[r2SCAN with core polarisation] NV⁻ in diamond at (+1, +1, +1)% strain, 2.5% ¹³C: isotropic ¹³C HFCC at C1 = 141 MHz